Computed values

Formula & Space group & Case & Functional & Remark & Computed maximum gap around the Fermi energy [eV] & Computed ε(lowest unoccupied) − ε(highest occupied) [eV] & expt. \\
\hline
MgHg$_{2}$STe$_{2}$ & Cm & Cl$_{Te}$ center (next to 3 Hg and 1 Mg), 1 in 12 & HSE06 & - & 0.822 & 0.000 & - \\
Sc$_{2}$S$_{3}$ (scandium(III) sulfide) & Fddd & - & B1WC & - & 1.980 & 1.980 & band gap 2.8 eV \\
CdI2-type silicon disulfide & - & Se$_{S}$ center, 2.08% Se & M11 & doubtful: the k-mesh, or the interpolation on it, may be too coarse & 6.928 & 6.928 & - \\
MgC2 & P42/mnm & - & r2SCAN0 & - & 4.764 & 4.764 & - \\
AlB2P3 & Pmm2 & - & HSE06 & - & 1.126 & 1.126 & - \\
Ga$_{5}$AlN$_{6}$ & Pmm2 & - & HSE06 & - & 3.308 & 3.308 & - \\
Y$_{3}$SbO$_{7}$ & Cmcm & Sc$_{Y}$ center (8-fold site), 1 in 12 & r2SCAN0 & - & 6.122 & 6.122 & - \\
Sr$_{2}$Bi$_{2}$O$_{2}$Se$_{3}$ & C2/m & - & HSE06 & - & 1.715 & 1.715 & - \\